{"compound": "the gas-phase dissociation CF3C≡CF⁻ → C3F3 + F⁻", "system": "parent molecule: tetrafluoropropyne", "method": "ωB97M-V//ωB97X-D3(BJ)", "remark": "not checked against measurements", "dissociation energy at 0 K [eV]": 2.44}
{"compound": "W(C2H4)(CO)5⁺ → CO⁺ + W(C2H4)(CO)4 (gas phase)", "method": "ωB97M-V//ωB97X-D3(BJ)", "remark": "not checked against measurements; far from the other functionals", "dissociation energy at 0 K [eV]": 8.23}